Simulation summary

Calculations on InSeBr (space group P21/c) with HSE06+D3 yield a magnetic moment of 0.00 μB/atom. With r²SCANh, we obtain for NaNbO2 (space group P63/mmc) a magnetic moment of 0.00 μB/atom.